[r2SCAN on r2SCAN+rVV10 geometries] bare Rh(111), surface Rh atom (bonded to 9 Rh, and to Cl and Mo of the adsorbate; 0.2 Å above the adsorbate-free surface's top heavy atom; one of 2 alike) beside intact adsorbed MoCl5, coverage 1.01 per nm² (remark: includes a rearrangement of the slab): initial-state Bader charge of Rh (no core hole) = 0.03 e, Rh Bader charge (core-hole state, incl. hole charge) = -0.08 e